Simulation summary

antipolar orthorhombic (Pbca) Hf0.5Zr0.5O2 with Sc on 3.12% of the cation sites and P on 3.12% of the cation sites, stress-free, one quasi-random Hf15Zr15ScPO64 cell by r²SCAN+rVV10 => effective coordination number of P 4.0, mean bond length of P 1.561 Å, effective coordination number of O 3.2, mean bond length of O 2.097 Å